Calculated properties

We ran rVV10 on NbSe3S8 (C2) (remark: doubtful: the cell and its end members may not have kept one structure) and found that its energy of mixing from SeS2 and NbS2 in the C2 structure is 191.4 meV/atom.